First-principles data

crystal & space group & system & functional & result \\
\hline
MnFe$_{4}$B$_{2}$P & No. 140 & (101) surface, terminated by half a layer of P, with Fe beneath & r²SCAN & outward relaxation of surface P atoms relative to the slab center 0.01 angstrom \\
MgGa$_{4}$O$_{7}$ & No. 15 & (40-1) surface, MgGa$_{4}$O$_{7}$-terminated, with MgGa$_{4}$O$_{7}$ beneath & r²SCAN & outward relaxation of surface Mg atoms relative to the slab center -0.28 angstrom \\